Computed values

In experiments on unstrained Cd (hcp, P63/mmc), the resistivity is 7.7 μΩ cm (293 K). We ran PBEsol on hcp cadmium metal (+3% shear deformation between [0001] and [11-20]) and found that its resistivity at 300 K is 8.3 μΩ cm.
When NiAs-type palladium antimonide is calculated with PBEsol, the resistivity at 300 K is 14.5 μΩ cm.
When delta-niobium dihydride ([001] axis strained uniaxially by +1.2%) is calculated with PBEsol, the resistivity at 300 K is 11.6 μΩ cm.
When α′-InAg3 (-1% (001) biaxial strain) is calculated with PBEsol (remark: doubtful: the k-mesh, or the interpolation on it, may be too coarse), the resistivity at 300 K is 5.2 μΩ cm.
When Nb2MoN3 in P-6m2 is calculated with PBEsol, the resistivity at 300 K is 43.4 μΩ cm.